Simulation summary

When MnPt$_3$Co$_2$ (Pmm2, no. 25) is calculated with DFT (PBEsol) (remark: doubtful), the density of states within about 0.2 eV of the Fermi energy is 1.265 states/eV per atom and the spin polarization near E$_F$ is -20.18 %.
We ran BLYP on La2RhNiB2N2 (P-4m2) and found that its density of states within about 0.2 eV of the Fermi energy is 0.348 states/eV per atom.
We ran BEEF-vdW on Fe$_4$CoGa$_5$ (P4/mmm, no. 123) and found that its density of states within about 0.2 eV of the Fermi energy is 0.980 states/eV per atom, its spin polarization near E$_F$ is -68.51 % and its largest local spin magnetic moment μ$_{spin}$ is 0.760 μ_B.
When Ta$_3$SnGe$_5$ (C2, no. 5) is calculated with SOGGA11, the density of states within about 0.2 eV of the Fermi energy is 0.368 states/eV per atom.
We ran r2SCAN+rVV10 on MnBGe (P2$_1$/m, no. 11) and found that its density of states within about 0.2 eV of the Fermi energy is 0.215 states/eV per atom.
When gamma-TiCu (P4/nmm, no. 129) (strained +2.25% in shear between [001] and [100]) is calculated with DFT-LDA, the density of states within about 0.2 eV of the Fermi energy is 0.582 states/eV per atom, the average v$_F$ is 4.018 10⁵ m/s, the strain energy E$_s$ is 2.151 meV per atom and the shear component of the stress tensor is 2.257 GPa.
We ran DFT (PBEsol) on Ti$_2$ZrC (P6$_3$/mmc, no. 194) and found that its density of states within about 0.2 eV of the Fermi energy is 0.692 states/eV per atom.
We ran DFT (PBEsol) on CaScMn2Ge2 (P-3m1) and found that its density of states within about 0.2 eV of the Fermi energy is 0.789 states/eV per atom, its spin polarization near E$_F$ is -46.17 % and its largest local spin magnetic moment μ$_{spin}$ is 2.930 μ_B.
We ran SCAN on PtPd$_3$P (C2/m, no. 12) (biaxial ε$_∥$ = -1%, (001) plane) and found that its density of states within about 0.2 eV of the Fermi energy is 0.408 states/eV per atom.
When CrCo$_5$ (P4/mmm, no. 123) is calculated with DFT (PBEsol), the density of states within about 0.2 eV of the Fermi energy is 1.360 states/eV per atom, the spin polarization near E$_F$ is -32.09 % and the largest local spin magnetic moment μ$_{spin}$ is 1.575 μ_B.
When Fe$_2$MnB$_2$ (P4/mbm, no. 127) is calculated with DFT (PBEsol), the density of states within about 0.2 eV of the Fermi energy is 0.834 states/eV per atom, the spin polarization near E$_F$ is -6.05 %, the largest local spin magnetic moment μ$_{spin}$ is 1.705 μ_B, the E$_{MAE}$ (easy axis > 0) is -0.026 meV per atom, the MAE density (easy axis if positive) is -0.498 MJ/m³ and the orbital magnetic moment μ$_L$ of the most magnetic species is 0.031 μ_B.
We ran N12 on Sc$_5$Co$_4$Pd (P4/mmm, no. 123) and found that its density of states within about 0.2 eV of the Fermi energy is 0.567 states/eV per atom.
We ran hybrid DFT (HSE06) on W$_3$GeSi$_5$ (I4mm, no. 107) and found that its density of states within about 0.2 eV of the Fermi energy is 0.053 states/eV per atom.
When CrPt6As (P4/mmm) is calculated with HLE17, the density of states within about 0.2 eV of the Fermi energy is 0.897 states/eV per atom, the spin polarization near E$_F$ is 26.21 % and the largest local spin magnetic moment μ$_{spin}$ is 3.873 μ_B.
When HfTa$_3$ (Fm$\bar{3}$m, no. 225) is calculated with DFT (r2SCAN), the density of states within about 0.2 eV of the Fermi energy is 1.441 states/eV per atom and the average v$_F$ is 4.831 10⁵ m/s.
We ran hybrid DFT (HSE06) on CaCuAsF (P4/nmm, no. 129) (-1% uniaxial deformation along [100]) and found that its density of states within about 0.2 eV of the Fermi energy is 0.174 states/eV per atom, its strain energy E$_s$ is 0.366 meV per atom and its stress along the uniaxial loading direction (positive for tension) is -0.521 GPa.
We ran DFT (r2SCAN) on Mo$_5$Cr (C2/m, no. 12) (-0.5% uniaxial deformation along [010]) and found that its density of states within about 0.2 eV of the Fermi energy is 0.579 states/eV per atom, its strain energy E$_s$ is 0.510 meV per atom and its stress along the uniaxial loading direction (positive for tension) is -2.051 GPa.
When V4InAlC2 (P-6m2) (at 3 GPa) is calculated with DFT (PBEsol), the density of states within about 0.2 eV of the Fermi energy is 0.586 states/eV per atom.
We ran HSE03 on Cu2Ag7 (P-31m) (at 3 GPa) and found that its density of states within about 0.2 eV of the Fermi energy is 0.213 states/eV per atom.
We ran DFT (PBEsol) on TiNb$_2$Ga$_3$ (Cmmm, no. 65) (lattice parameters set to TiV$_2$Ga$_3$ values) and found that its density of states within about 0.2 eV of the Fermi energy is 0.349 states/eV per atom, its G$_{Hill}$ is 77.73 GPa, its E$_{Hill}$ is 210.5 GPa, its ν$_{VRH}$ is 0.354, its longitudinal wave speed c$_L$ in a polycrystal is 6.267 km/s and its transverse sound velocity v$_t$ of the polycrystalline aggregate is 2.979 km/s.
When ZrPd (P4/nmm, no. 129) is calculated with MS-PBEl, the density of states within about 0.2 eV of the Fermi energy is 0.881 states/eV per atom and the average v$_F$ is 2.869 10⁵ m/s.
We ran DFT (PBEsol) on CsCd4N2As (P4/mmm) (on the lattice of CsZn4N2As) and found that its density of states within about 0.2 eV of the Fermi energy is 0.170 states/eV per atom.
When Mn3Co5Ni2 (P3m1) (on the lattice of Mn3Co5Pd2) is calculated with DFT (PBEsol) (remark: doubtful), the density of states within about 0.2 eV of the Fermi energy is 1.390 states/eV per atom and the largest local spin magnetic moment μ$_{spin}$ is 1.735 μ_B.
When Ta$_6$FeBi$_2$ (P$\bar{6}$2m, no. 189) is calculated with DFT-LDA, the density of states within about 0.2 eV of the Fermi energy is 0.686 states/eV per atom.